Calculated properties

compound & space group & method & bulk modulus K [GPa] \\
\hline
TlCdInI$_{5}$Br & P1, triclinic & MACE-MPA-0 (machine-learned potential) & 12 \\
Be2SnPbP4 & I-4 & DFT (PBEsol) & 74 \\
Sr$_{2}$RuCdO$_{6}$ & C2/m, monoclinic & MACE-MPA-0 (machine-learned potential) & 113 \\
KNaPb$_{2}$Br$_{6}$ & R3, rhombohedral & DFT (PBEsol) & 20 \\